Within harmonic transition-state theory on r²SCAN+rVV10//rev-vdW-DF2, the reaction SiH4* → SiH3* + H* on Si-terminated PtSi(011) (axes b < a < c) precovered with 15.8 Si per nm² (1.58 nm² cell) (remark: the same calculation in rev-vdW-DF2 missed its lab check on clean surfaces' barriers; the search may have missed a lower arrangement of the layer) is found to have a 200 °C forward rate constant, log10(k/s⁻¹) of 6.3, a 300 °C forward rate constant, log10(k/s⁻¹) of 7.1, a 400 °C forward rate constant, log10(k/s⁻¹) of 7.7 and a reactive sticking coefficient at 300 °C (log10) of -4.6. Within ωB97M-V/SMD//B3LYP-D4, the aqueous cleavage of the Si-O bond of Si(CH2NH2)(OH)2-OSiH3 (a cluster model of a low-k film or a silane's monolayer) by F⁻ (3 further explicit waters, etchant at 1 mol/L, associative path) (remark: this method missed its lab check) is found to have an electronic energy of the entrance-channel complex relative to the separated-reactant asymptote of -75.3 kJ/mol, a ΔE‡_el (separated reactants → TS1, Si-F bond formation) of -41.9 kJ/mol, an electronic energy change on forming the intermediate adduct from the isolated reactants of -60.2 kJ/mol, an electronic energy of TS2 (Si-O bond cleavage) relative to the separated reactants of -20.6 kJ/mol and an electronic energy of the post-reaction complex with respect to the separated reactants of -59.3 kJ/mol. Within harmonic transition-state theory on r²SCAN+rVV10//rev-vdW-DF2, the reaction Al(acac)Cl2* → Al(acac)Cl* + Cl* on Al-terminated NiAl(100) (acac: acetylacetonate) (remark: the same calculation in rev-vdW-DF2 missed its lab check on barriers) is found to have a log10 of the site-normalized backward rate constant in s⁻¹ at unit coverages, 300 °C of 9.5 and a reactive sticking coefficient at 300 °C (log10) of 0.0. Within r²SCAN ΔSCF on r²SCAN+rVV10 geometries, an N atom (bonded to 2 C and Si, and to Si of the surface; one of 2 alike) of intact adsorbed SiH(NMe2)3 on bare (0001)-oriented β-Si3N4 surface (coverage 0.67 per nm²) (remark: its lab check passed, but had no case like this; the surface is metastable, as it has a lower form; at best metastable, as a reacted form is lower) is found to have a N 1s BE (vs. E_vac of the adsorbate-free surface, one-point calibration to experiment) of 405.82 eV, a ΔEB(N 1s) relative to the substrate line of 3.18 eV, an initial-state N 1s chemical shift referenced to the substrate signal of 3.02 eV and a N 1s XPS shift due to final-state effects, measured from the substrate's own peak of 0.16 eV.